DFT results

At the MS2 level, TiNiGe (F-43m) (on the lattice of TiNiSb) shows a max. atomic spin moment m_s of 0.000 μB.
According to WC, F2 Ti1 (Fm-3m) has a max. atomic spin moment m_s of 1.760 μB.
According to revTPSS, Al4 Co1 Ni3 (Im-3m) (remark: doubtful) has a max. atomic spin moment m_s of 0.838 μB.
According to revTPSS, Co1 Sb1 Zr1 (F-43m) (lattice fixed to that of TiCoSb) has a max. atomic spin moment m_s of 0.000 μB.
At the DFT-LDA level, Ti2Mg (P63/mmc) (on the lattice of Ti2Ga) (remark: doubtful) shows a max. atomic spin moment m_s of 0.000 μB.
According to HSE06 hybrid DFT, Ni1 Te1 (P63/mmc) (lattice fixed to that of PdTe) has a max. atomic spin moment m_s of 1.415 μB.